{"formula": "Ta₈Ru₃Mg", "sg": "P4/mmm, no. 123", "xc": "r2SCAN+SOC", "density of states within about 0.4 eV of the Fermi level [states/eV per atom]": 0.777}
{"formula": "Cu₂SnSiP₄", "sg": "Aem2, no. 39", "xc": "N12", "density of states within about 0.4 eV of the Fermi level [states/eV per atom]": 0.410}
{"formula": "VNbTaO₆", "sg": "P4₂nm, no. 102", "case": "nonmagnetic calculation", "xc": "optPBE-vdW", "density of states within about 0.4 eV of the Fermi level [states/eV per atom]": 0.483}
{"formula": "Ti₂As", "sg": "Pnma, no. 62", "xc": "PBEsol", "density of states within about 0.4 eV of the Fermi level [states/eV per atom]": 0.829}
{"formula": "CaLaY₂Te₄", "sg": "P2/m, no. 10", "xc": "PBEsol", "density of states within about 0.4 eV of the Fermi level [states/eV per atom]": 0.523}
{"formula": "Sc₅Co₄Sb", "sg": "P4/mmm, no. 123", "case": "AFM stacking of FM (110) layers", "xc": "PBEsol+SOC", "remark": "doubtful", "density of states within about 0.4 eV of the Fermi level [states/eV per atom]": 0.583, "largest spin moment on one atom [μB]": 0.005, "energy relative to the ferromagnetic start [meV per Co atom]": -2.42}
{"formula": "BAl₅N₅Sb", "sg": "P3m1, no. 156", "xc": "rSCAN", "density of states within about 0.4 eV of the Fermi level [states/eV per atom]": 0.109}
{"formula": "Sc₂Rh₄SnGe", "sg": "P4/nmm, no. 129", "xc": "HISS", "remark": "doubtful", "density of states within about 0.4 eV of the Fermi level [states/eV per atom]": 0.180}